Computed values

one-shot HSE06 on r2SCAN+rVV10 orbitals and geometries predicts that a free-standing (111) film of 5 cation layers cut from polar orthorhombic (Pca21) ZrO2 (polar axis c, with 1 HCl taken up on each face per 46 Å² cell) (remark: not checked against measurements; it may have no barrier to the lower form; sensitive to the arrangement of H; only metastable; the k-mesh can miss a band edge) has a bulk-referenced electron affinity (positive polarization face) of 2.68 eV.
one-shot HSE06 on r2SCAN+rVV10 orbitals and geometries predicts that a freestanding Hf0.5Zr0.5O2 membrane with (101) faces and 8 cation layers, derived from the polar oIII polymorph (Pca2_1) (spontaneous polarization along c, Hf and Zr on alternating atomic planes, 2:1 Cl-for-O exchange, 1 O replaced per 37 Å² of each surface) (remark: not checked against measurements; it may have no barrier to the lower form; only metastable; the k-mesh can miss a band edge) has a bulk-referenced electron affinity (positive polarization face) of 2.76 eV and an E_ea relative to the bulk conduction-band edge (negatively polarised face) of 4.56 eV.